{"compound": "YNi4Cu8", "space_group": "C2/m, No. 12", "system": "neutral antisite nickel on the copper sublattice (Ni(Cu)) (14-fold site), 26-atom cell, chemical potentials of the pure elements", "method": "HSE06", "remark": "doubtful: it includes the strain energy of another functional's geometry", "defect formation enthalpy ΔHf [eV]": 0.13}
{"compound": "LaRhSn5", "space_group": "P4/mmm", "system": "neutral Rh-on-La antisite, 28-atom cell, from the pure elements", "method": "PET-MAD-S 1.6 (machine-learned potential)", "defect formation enthalpy ΔHf [eV]": 2.41}
{"compound": "Zr5GaSn2", "space_group": "C2/c, No. 15", "system": "neutral antisite zirconium on the tin sublattice (Zr(Sn)), 32-atom cell, chemical potentials of the pure elements", "method": "r2SCAN", "defect formation enthalpy ΔHf [eV]": 2.36}
{"compound": "Pb6SSe2Te3", "space_group": "P3m1, No. 156", "system": "neutral lead-site vacancy (V(Pb)) (site 4 of 6), 36-atom cell, chemical potentials of the pure elements", "method": "HSE06", "remark": "doubtful: it includes the strain energy of another functional's geometry", "defect formation enthalpy ΔHf [eV]": 2.40}
{"compound": "Ga4B3P7", "space_group": "Cm, No. 8", "system": "neutral phosphorus-site vacancy (V(P)) (site 6 of 7), 42-atom cell, chemical potentials of the pure elements", "method": "r2SCAN", "defect formation enthalpy ΔHf [eV]": 2.91}
{"compound": "Ba3MgO", "space_group": "Pm-3m, No. 221", "system": "neutral magnesium-site vacancy (V(Mg)), 40-atom cell, chemical potentials of the pure elements", "method": "r2SCAN", "remark": "doubtful: it includes the strain energy of another functional's geometry", "defect formation enthalpy ΔHf [eV]": 0.70}
{"compound": "Ta2TiC3", "space_group": "P-3m1, No. 164", "system": "neutral carbon-site vacancy (V(C)) (site 3 of 4), 48-atom cell, chemical potentials of the pure elements", "method": "r²SCAN+SOC", "defect formation enthalpy ΔHf [eV]": 1.10}
{"compound": "Ga5Al3Se4S4", "space_group": "P3m1, No. 156", "system": "neutral sulfur-site vacancy (V(S)) (site 2 of 4), 48-atom cell, chemical potentials of the pure elements", "method": "LDA", "remark": "doubtful: it includes the strain energy of another functional's geometry", "defect formation enthalpy ΔHf [eV]": 3.34}
{"compound": "Ga2Al2P3Sb", "space_group": "C2, No. 5", "system": "neutral antisite antimony on the aluminum sublattice (Sb(Al)), 32-atom cell, chemical potentials of the pure elements", "method": "r2SCAN", "defect formation enthalpy ΔHf [eV]": 2.85}
{"compound": "Sc5Sb4Se", "space_group": "Immm", "system": "neutral Se-on-Sb antisite (site 1 of 2), 30-atom cell, from the pure elements", "method": "r2SCAN", "defect formation enthalpy ΔHf [eV]": -1.27}
{"compound": "ZrIn2Ga", "space_group": "I4/mmm, No. 139", "system": "neutral zirconium-site vacancy (V(Zr)), 36-atom cell, chemical potentials of the pure elements", "method": "MACE-MPA-0 (machine-learned potential)", "defect formation enthalpy ΔHf [eV]": 2.24}
{"compound": "TaPtTe5", "space_group": "P2_1/m, No. 11", "system": "neutral tantalum interstitial (Ta(i)), 28-atom cell, chemical potentials of the pure elements", "method": "rVV10", "defect formation enthalpy ΔHf [eV]": 2.07}